First-principles data

r²SCAN with HSE06 band edges gives Co on the Si site (Co(Si)) in 4H-carborundum [P6_3mc, No. 186] (2b site (1/3, 2/3, 0.25)) an emission width at 300 K (hole capture at charge -1) of 0.37 eV.